Computed values

low-density amorphous InGaZnO4 (5.53 g/cm³), O atom (bonded to 3 In and 1 Zn at 2.00 to 2.49 Å), defect-free, quenched sample 1
functional: r²SCAN
remark: such values missed their lab check; a learned potential made the glass
C_Q(¹⁷O): -2.48 MHz
η (EFG): 0.87